Calculated properties

Compound & Space group & System & Functional & Calculated direct band gap [eV] \\
\hline
Sr2LiPO & P4/mmm & with the lattice vectors of LiSr2AsO & HSE06 hybrid DFT & 0.790 \\